Sn₄As₇N (R3) by DFT (PBEsol) (remark: without LO-TO splitting) → maximum zone-center phonon frequency (no LO-TO splitting) 464 cm^-1
ScZrRuCo (P4mm), +1.2% biaxial strain in the (100) plane by DFT (PBEsol) (remark: without LO-TO splitting) → maximum zone-center phonon frequency (no LO-TO splitting) 297 cm^-1
Co₅Nb (P-62m) by PET-OMat-S (machine-learned potential) (remark: without LO-TO splitting) → maximum zone-center phonon frequency (no LO-TO splitting) 253 cm^-1
IrNaTe₂ (P6₃/mmc) by r2SCAN meta-GGA (remark: without LO-TO splitting) → maximum zone-center phonon frequency (no LO-TO splitting) 180 cm^-1
GaBiF₆ (R-3), +1% biaxial strain in the (11-20) plane by HSE06 hybrid DFT (remark: without LO-TO splitting) → maximum zone-center phonon frequency (no LO-TO splitting) 604 cm^-1
ordered K₀.₅Na₀.₅InBr₂ (P2/m) by r2SCAN meta-GGA (remark: without LO-TO splitting) → maximum zone-center phonon frequency (no LO-TO splitting) 143 cm^-1
IrTaSi (F-43m) by DFT (PBEsol) (remark: without LO-TO splitting) → maximum zone-center phonon frequency (no LO-TO splitting) 288 cm^-1
Al₄In₃As₇ (R3m) by DFT (PBEsol) (remark: without LO-TO splitting) → maximum zone-center phonon frequency (no LO-TO splitting) 371 cm^-1
In₃NAs₂ (P3m1), +2% biaxial strain in the (10-10) plane by DFT (PBEsol) (remark: without LO-TO splitting) → maximum zone-center phonon frequency (no LO-TO splitting) 470 cm^-1
Cd₂BeO₃ (Imm2) by DFT (PBEsol) (remark: without LO-TO splitting) → maximum zone-center phonon frequency (no LO-TO splitting) 748 cm^-1
Al₄ZnP₄S (R3m) by DFT (PBEsol) (remark: without LO-TO splitting) → maximum zone-center phonon frequency (no LO-TO splitting) 472 cm^-1
Co2NiIn3 (C2/m) by DFT (PBEsol) (remark: without LO-TO splitting) → maximum zone-center phonon frequency (no LO-TO splitting) 227 cm^-1